DFT results

Task: estimate the transition-state theory on r²SCAN+rVV10 result for bis(ethylcyclopentadienyl)ruthenium adsorbed on a full inhibitor layer of (3-aminopropyl)triethoxysilane (bound by APTES + H* → SiC7H18NO2* + C2H6O; 0.7 per nm²) on methylated a-SiO2 slab modeling SiOCH, bearing 2.8 Si-CH3 groups and 1.4 OH groups per nm² (1.45 nm² supercell, gas pressure 10 Pa) (remark: not checked against measurements; one patch of a glass that a learned potential made; the slab may have a lower form; with estimated vibrations).
Answer: log10 of the equilibrium fractional coverage by the intact molecule, ignoring reactions (250 °C) -7.4

Task: estimate the transition-state theory on optB88-vdW//r²SCAN+rVV10 result for tricarbonyl(trimethylenemethane)ruthenium adsorbed on a full inhibitor layer of aniline (bound by aniline → C6H6N* + ½ H2; 3.5 per nm²) on (110) face of tungsten with a half monolayer of atomic oxygen adsorbed in threefold hollow positions (2×1 periodicity) (1.70 nm² supercell, gas pressure 10 Pa) (remark: not checked against measurements; with estimated vibrations).
Answer: log10 of the equilibrium fractional coverage by the intact molecule, ignoring reactions (250 °C) -9.2